DFT results

| Compound | Space group | Case | Method | Result |
|---|---|---|---|---|
| Zr2N2S | P63/mmc | +1.5% uniaxial strain along [1-100] | LDA | theoretical smallest direct gap 1.552 eV |
| C3 Sc1 Zr2 | I4/mmm | biaxially strained by +1.5% in the (110) plane | BLYP | density of states within about 0.2 eV of the Fermi level 0.370 states/eV per atom; energy relative to the unstrained cell 7.091 meV/atom; mean in-plane stress, positive in tension 5.440 GPa |
| Cr2OSBr2 | Pmm2 | - | LDA | largest spin moment on one atom 3.213 μB |
| O6 Pb2 Ta1 Y1 | Pmm2 | - | r²SCAN | mean electron mass 0.40 m_e |
| ordered NbTiSe<sub>2.5</sub>Te<sub>1.5</sub> | Pm | - | r2SCAN+D3(BJ) | density of states within about 0.4 eV of the Fermi level 0.503 states/eV per atom |
| CaZn2P2 | P-3m1 | +1.5% biaxial strain in the (11-20) plane, other dimensions held | HSE06@PBE | theoretical band gap 1.5 eV |
| Sc2AsPO8 | I-4m2 | +2% uniaxial strain along [100] | GGA-PBE | hole mass (harmonic mean over directions) 3.120 m_e; energy relative to the unstrained cell 2.431 meV/atom; uniaxial stress, positive in tension 3.461 GPa |
| SnGe | P63mc | at 1.5 GPa | PET-OMat-S (machine-learned potential) | volume 29 Å³/atom |